Simulation summary

| Compound | Symmetry | Functional | Result | lab value |
|---|---|---|---|---|
| rhombohedral CsAg2InCl6 | R3, rhombohedral | r²SCAN+rVV10 shifted to the HSE06 gap | ordinary-ray index of refraction at a wavelength of 589 nm 1.89; real part of the refractive index for E ∥ c at 589 nm 1.90 | - |
| monoclinic Ni3Pt | C2/m, monoclinic | r2SCAN | net magnetization 0.64 T; spin polarization P at the Fermi energy -58 % | Ni0.75Pt0.25 (alloy): saturation moment per atom 0.44 μB |
| rhombohedral Sr3Au8Bi | R3m, rhombohedral | r2SCAN | imaginary part of the interband dielectric function at 3 eV 10; imaginary part of the interband dielectric function at 5 eV 4.6 | - |
| La3GaO | C2/m | r²SCAN+rVV10 | shear modulus μ 22.0 GPa; modulus of elasticity in tension 55.2 GPa; Poisson ratio 0.25; crystal density 5.75 g/cm³; bulk modulus of elasticity 34.9 GPa; elastic anisotropy index Aᵁ 0.90 | - |
| trigonal TlMnTeO6 | P312, trigonal | r2SCAN | Curie temp. 58 K; TMF 69 K; Curie–Weiss temperature 69 K; magnon bandwidth W 23 meV | - |
| monoclinic Na5Co3F14 | P21/c, monoclinic | r²SCAN+U | E_f -2.6 eV/atom | - |
| tetragonal Sr4InS5 | I4, tetragonal | r²SCAN+rVV10 | bulk modulus K 54 GPa | - |
| rhombohedral Tl2Mo9S11 | R-3, rhombohedral | r2SCAN | net spin moment 0.1 μ_B/atom | - |
| orthorhombic Sc6Mg5Ga | Cmmm, orthorhombic | r2SCAN | 44 component of the elastic stiffness tensor in Voigt notation 63.5 GPa; 55 component of the elastic stiffness tensor in Voigt notation 62.5 GPa; 66 component of the elastic stiffness tensor in Voigt notation 13.2 GPa | - |
| tetragonal La2Ni4InSb3 | P-4m2, tetragonal | r2SCAN | volume 20 A^3/atom | - |
| triclinic KTcH2Br8 | P-1, triclinic | r²SCAN+rVV10 shifted to the HSE06 gap | long-wavelength refractive index 2.09; ε_inf 4.35; n(589 nm) 2.31; optical birefringence (λ → ∞) 0.360; birefringence value (Δn) at λ = 589 nm 0.651; direct absorption onset at α = 1 μm⁻¹ 1.40 eV | - |
| monoclinic PdAu5Ga4 | C2/m, monoclinic | r2SCAN | mean atoms-in-molecules (AIM) charge on Pd -0.60 e; mean atoms-in-molecules (AIM) charge on Au -0.44 e; mean atoms-in-molecules (AIM) charge on Ga 0.70 e | - |
| orthorhombic Y2NiSb | Pnma, orthorhombic | r2SCAN | magnitude of the Sb quadrupole coupling constant 79.7 MHz; highest nuclear quadrupole resonance frequency of antimony 22.9 MHz | - |
| hexagonal Hf3Ir3GaGe2 | P-62m, hexagonal | r2SCAN | C_abs/V of a small sphere in water (400–700 nm) 11 μm²/μm³; C_abs/V of a small sphere in water (700–1350 nm) 4.2 μm²/μm³ | - |
| B1 magnesium monosulfide | - | HSE06 | calculated band-gap energy 3.8 eV | - |
| tetragonal Th4Si2AsSe | I4/mmm, tetragonal | r²SCAN+rVV10 | volume 27 A^3/atom | - |